Computed values

We ran r²SCAN+rVV10 on ZnInAsTe (R3m) and found that its lattice contribution to the thermal conductivity along a at 300 K (Boltzmann transport, r2SCAN functional) is 13.14 W m-1 K-1, its κ_lat,b (300 K, BTE, r2SCAN) is 13.14 W m-1 K-1, its c-axis phonon thermal conductivity κph at T = 300 K (Boltzmann transport equation, r²SCAN meta-GGA) is 10.56 W m-1 K-1, its phonon mean-free-path at a normalised accumulated thermal conductivity of 0.5 at 300 K (Peierls–Boltzmann equation, r²SCAN) is 201.3 nm, its κL (avg., isotopically pure, 300 K, r2SCAN-BTE) is 12.47 W m-1 K-1 and its four-phonon contribution to the total scattering rate of heat-carrying phonons at 300 K (BTE, r2SCAN) is 15.0 %.